Computed values

When Zn$_{3}$SeTe$_{2}$ (P3m1, no. 156) is calculated with GGA-PBEsol, the electron effective mass is 0.09 electron masses.
We ran PBE+D3(BJ) on an isolated sheet of HfSSe (P2$_{1}$/m, no. 11) (2-layer slab) (remark: doubtful: the result may have an error that comes from the set-up or the analysis) and found that its electron effective mass is 0.38 electron masses.